| Compound | Space group | Case | Theory | Remark | Result |
|---|---|---|---|---|---|
| alpha-Al2O3 | R-3c, No. 167 | bromine-on-oxygen substitution, spin state with total moment 0 μB for defect charge +1 and 1 μB for defect charge 0 | HISS | one charge is never the lowest (negative U); such values missed their lab check | vertical photoionization energy (electron release from charge 0) 3.97 eV; vertical emission energy if radiative (hole capture at charge 0) 5.48 eV |
| monoclinic ZrO2 | P2_1/c, No. 14 | rhenium-on-zirconium substitution, N↑ − N↓ equivalent to 2 μB at q = -1 and 1 μB at q = -2, higher-lying local minimum at q = -1 | HISS | one charge is never the lowest (negative U); the spin is unsure; a lower electronic state was found; such values missed their lab check | vertical photoionization energy (electron release from charge -2) 1.64 eV |
| diamond cubic Si | Fd-3m | vacancy of Si next to interstitial Li, net spin 2 μB at charge -1 and 1 μB at charge -2 | HISS | the spin is unsure; such values missed their lab check | vertical photoionization energy (electron release from charge -2) 0.38 eV; vertical emission energy if radiative (hole capture at charge -2) 1.04 eV |
| HfZrO4 | Pc | Ga on Hf's site, net spin 2 μB at charge +1 and 1 μB at charge 0, in a metastable form at charge +1 | HSE06 | the same atoms are lower as another defect; the host also self-traps holes; such energies were too low in their lab check | vertical photoionization energy (hole release from charge +1) 1.72 eV |
| β-Si3N4 | - | phosphorus-on-silicon substitution, spin state with total moment 1 μB for defect charge -2 and 0 μB for defect charge -3 | HSE06 | it has rearranged away from the named sites; one charge is never the lowest (negative U); such energies were too low in their lab check | vertical photoionization energy (electron release from charge -3) 2.43 eV; vertical emission energy if radiative (hole capture at charge -3) 3.34 eV |
| 4H-SiC | - | complex of a fluorine-on-carbon substitution and a silicon vacancy defect, at the hexagonal Si site and the quasi-cubic C site, total magnetic moment 1 μB (charge -2) and 0 μB (charge -3), metastable state of charge -3 | r2SCAN | such energies were too low in their lab check | vertical photoionization energy (electron release from charge -3) 0.42 eV; vertical emission energy if radiative (hole capture at charge -3) 2.18 eV |
| monoclinic HfO2 | P21/c | Ni on Hf's site, net spin 2 μB at charge +2 and 1 μB at charge +1 | HISS | the same atoms are lower as another defect; the host also self-traps holes; such values missed their lab check | vertical photoionization energy (hole release from charge +2) 2.16 eV |
| hexagonal La2O3 | - | oxygen vacancy defect, O site surrounded by 4 La atoms averaging 2.39 Å away, m_tot(q = -1) = 1 μB, m_tot(q = -2) = 2 μB, q = -1 not in its ground-state configuration | r2SCAN | one charge is never the lowest (negative U); the spin is unsure; such energies were too low in their lab check | vertical photoionization energy (electron release from charge -2) 0.99 eV |
| α-quartz SiO2 | - | gold-on-silicon substitution, N↑ − N↓ equivalent to 1 μB at q = -2 and 0 μB at q = -3, higher-lying local minimum at q = -2 | r2SCAN | an unsure charge correction; such energies were too low in their lab check | vertical photoionization energy (electron release from charge -3) 2.18 eV; vertical emission energy if radiative (hole capture at charge -3) 4.43 eV |
| wurtzite AlN | P6_3mc, No. 186 | hydrogen interstitial, N↑ − N↓ equivalent to 0 μB at q = +1 and 1 μB at q = 0, higher-lying local minimum at q = +1 | r2SCAN | one charge is never the lowest (negative U); such energies were too low in their lab check | vertical photoionization energy (electron release from charge 0) 4.90 eV |
| wurtzite ZnO | P63mc | Pd on Zn's site, net spin 2 μB at charge 0 and 1 μB at charge -1 | HSE06 | such energies were too low in their lab check | vertical photoionization energy (electron release from charge -1) 1.22 eV; vertical emission energy if radiative (hole capture at charge -1) 1.32 eV |
| monoclinic Ga2O3 | - | technetium-on-gallium substitution, Ga site with O coordination number 6 and average bond distance 2.00 Å, supercell moment 2 μB for charge +2, 3 μB for charge +1 | r2SCAN | the host also self-traps holes; such energies were too low in their lab check | vertical photoionization energy (hole release from charge +2) 1.17 eV |
| InGaZnO4 | P2/m, No. 10 | complex of a hafnium-on-indium substitution and an oxygen vacancy defect, cation-ordered model, In site with 6 nearest-neighbour O averaging 2.19 Å, O site with 1 Ga and 3 In nearest neighbours averaging 2.15 Å, net spin moment 0 μB for charge +3 and 1 μB for charge +2 | DD-r2SCAN | one charge is never the lowest (negative U); the pair isn't bound at some charges; such values missed their lab check | vertical photoionization energy (electron release from charge +2) 1.94 eV; vertical emission energy if radiative (hole capture at charge +2) 2.14 eV |
| zinc-blende SiGe | F-43m | vacancy of Ge next to interstitial F, an ordered alloy, net spin 2 μB at charge -1 and 1 μB at charge -2 | r2SCAN | the spin is unsure; one charge would lose its carrier to a band; such energies were too low in their lab check | vertical photoionization energy (electron release from charge -2) 0.10 eV; vertical emission energy if radiative (hole capture at charge -2) 0.68 eV |
| bixbyite In2O3 | Ia-3, No. 206 | aluminum-on-indium substitution, In site surrounded by 6 O atoms averaging 2.18 Å away, m_tot(q = +1) = 1 μB, m_tot(q = 0) = 0 μB, q = +1 not in its ground-state configuration | HSE06 | the host also self-traps holes; such energies were too low in their lab check | vertical photoionization energy (hole release from charge +1) 1.49 eV |
| CuAu-I ordered InGaAs2 | P-4m2, No. 115 | indium vacancy defect, spin state with total moment 2 μB for defect charge -1 and 1 μB for defect charge -2 | HISS | such values missed their lab check | vertical photoionization energy (electron release from charge -2) 0.49 eV; vertical emission energy if radiative (hole capture at charge -2) 0.46 eV |